Simulation summary

Within harmonic transition-state theory on r2SCAN+rVV10//rev-vdW-DF2, N(CH3)2* dissociation to CH3NCH2* + H* at the (0001) surface of ruthenium (remark: the same calculation in rev-vdW-DF2 missed its lab check on barriers) is found to have a log10 of the forward rate constant in s⁻¹ at 200 °C of 9.4, a log10 of the forward rate constant in s⁻¹ at 300 °C of 10.0, a log10 of the forward rate constant in s⁻¹ at 400 °C of 10.5 and a log10(k_rev/s⁻¹) at 300 °C, per site at unit coverages of 6.0. Within harmonic transition-state theory on optB88-vdW//rev-vdW-DF2, the reaction CH3CH2CH2C* → CH3CH2CHC* + H* on Al/Ni-terminated NiAl(110) (remark: the same calculation in rev-vdW-DF2 missed its lab check on barriers) is found to have a log10 of the forward rate constant in s⁻¹ at 200 °C of 5.7, a log10 of the forward rate constant in s⁻¹ at 300 °C of 7.0, a log10 of the forward rate constant in s⁻¹ at 400 °C of 8.0 and a log10(k_rev/s⁻¹) at 300 °C, per site at unit coverages of 7.6. Within harmonic transition-state theory on RPBE//rev-vdW-DF2, the reaction Ti(N(CH3)2)Cl2* → Ti(N(CH3)2)Cl* + Cl* on Si-terminated C54-TiSi2(111) is found to have a log10 of the forward rate constant in s⁻¹ at 200 °C of 8.2, a log10 of the forward rate constant in s⁻¹ at 300 °C of 8.9, a log10 of the forward rate constant in s⁻¹ at 400 °C of 9.4 and a log10(k_rev/s⁻¹) at 300 °C, per site at unit coverages of 11.1. Within harmonic transition-state theory on rev-vdW-DF2, SiH2F* dissociation to SiH2* + F* on Si-terminated IrSi(011) (cell axes ordered b < a < c) (remark: this method missed its lab check on barriers; the saddle has no imaginary mode on a rigid slab) is found to have a log10 of the forward rate constant in s⁻¹ at 200 °C of 9.2, a log10 of the forward rate constant in s⁻¹ at 300 °C of 9.8, a log10 of the forward rate constant in s⁻¹ at 400 °C of 10.2 and a log10(k_rev/s⁻¹) at 300 °C, per site at unit coverages of 7.0. Within harmonic transition-state theory on RPBE//rev-vdW-DF2, surface decomposition of SiCl2F2* to SiCl2F* + F* on the Si termination of NbSi2(10-12) (remark: the reactant is unbound in this method, so this means little) is found to have a log10 of the forward rate constant in s⁻¹ at 200 °C of 0.9, a log10 of the forward rate constant in s⁻¹ at 300 °C of 2.9 and a log10 of the forward rate constant in s⁻¹ at 400 °C of 4.2. Within harmonic transition-state theory on RPBE//rev-vdW-DF2, CH2NH(a) → CH2(a) + NH(a), IrAl(110), Al/Ir termination is found to have a log10 of the forward rate constant in s⁻¹ at 200 °C of 3.4, a log10 of the forward rate constant in s⁻¹ at 300 °C of 5.1, a log10 of the forward rate constant in s⁻¹ at 400 °C of 6.4, a log10(k_rev/s⁻¹) at 300 °C, per site at unit coverages of 5.4 and a reactive sticking coefficient at 300 °C (log10) of -6.3. Within harmonic transition-state theory on RPBE//rev-vdW-DF2, CH3C(CH3)NH* dissociation to CH3C(CH3)N* + H* at the (110) surface of tungsten is found to have a log10 of the forward rate constant in s⁻¹ at 200 °C of 8.1, a log10 of the forward rate constant in s⁻¹ at 300 °C of 9.0, a log10 of the forward rate constant in s⁻¹ at 400 °C of 9.7, a log10(k_rev/s⁻¹) at 300 °C, per site at unit coverages of -1.7 and a reactive sticking coefficient at 300 °C (log10) of -0.9. the reaction Mo(PhEt)* + O* → Mo(cyclo[C(CHCH3)CHCHCHCHCH])* + OH* on Mo(110) (PhEt: ethylbenzene) was studied in harmonic transition-state theory on RPBE//rev-vdW-DF2, where its base-10 logarithm of the per-site forward rate constant in s⁻¹ at 200 °C and unit coverages equals -1.8, its base-10 logarithm of the per-site forward rate constant in s⁻¹ at 300 °C and unit coverages equals 0.8, its base-10 logarithm of the per-site forward rate constant in s⁻¹ at 400 °C and unit coverages equals 2.6 and its log10(k_rev/s⁻¹) at 300 °C, per site at unit coverages equals 9.7. the surface reaction cyclo[C(CH2CH3)CH2CH2CH2CH]* → cyclo[C(CH2CH3)CH2CH2CHCH]* + H* on a δ-Ni2Si(100) surface terminated by Ni (axes chosen so that b < a < c) was studied in harmonic transition-state theory on rev-vdW-DF2 (remark: this method missed its lab check on barriers), where its log10 of the forward rate constant in s⁻¹ at 200 °C equals 5.6, its log10 of the forward rate constant in s⁻¹ at 300 °C equals 6.9, its log10 of the forward rate constant in s⁻¹ at 400 °C equals 7.9, its log10(k_rev/s⁻¹) at 300 °C, per site at unit coverages equals 8.4 and its reactive sticking coefficient at 300 °C (log10) equals 0.0. Within harmonic transition-state theory on rev-vdW-DF2, the reaction OH* → H* + O* on Si-terminated tetragonal MoSi2(112) precovered with 14.5 O per nm² (1.24 nm² cell) (remark: this method missed its lab check on clean surfaces' barriers; the surface itself rearranges; the layer rearranges into a lower form than its reference; the layer has a lower arrangement that the search missed; counts from the reactant's rearranged layer; the top may be too high, as its layer is in a higher form than the reactant's; may include a further rebuilding of the surface) is found to have a log10 of the forward rate constant in s⁻¹ at 200 °C of 1.7, a log10 of the forward rate constant in s⁻¹ at 300 °C of 3.6 and a log10 of the forward rate constant in s⁻¹ at 400 °C of 4.9. the Al(CH3)2Cl2 + RhCl2 → Al(CH3)Cl2 + Rh(CH3)Cl2 reaction with all species adsorbed on Al/Rh-terminated RhAl(110) was studied in harmonic transition-state theory on rev-vdW-DF2 (remark: this method missed its lab check on barriers; a lower path, on which other bonds change too, may exist), where its base-10 logarithm of the per-site forward rate constant in s⁻¹ at 200 °C and unit coverages equals 0.6, its base-10 logarithm of the per-site forward rate constant in s⁻¹ at 300 °C and unit coverages equals 2.7, its base-10 logarithm of the per-site forward rate constant in s⁻¹ at 400 °C and unit coverages equals 4.1 and its log10(k_rev/s⁻¹) at 300 °C, per site at unit coverages equals 0.7. Within harmonic transition-state theory on RPBE//rev-vdW-DF2, the reaction SiCl* → Cl* + Si* on Ru/Si-terminated CsCl-type RuSi(110) is found to have a log10 of the forward rate constant in s⁻¹ at 200 °C of 1.4, a log10 of the forward rate constant in s⁻¹ at 300 °C of 3.4, a log10 of the forward rate constant in s⁻¹ at 400 °C of 4.7 and a log10(k_rev/s⁻¹) at 300 °C, per site at unit coverages of 11.8.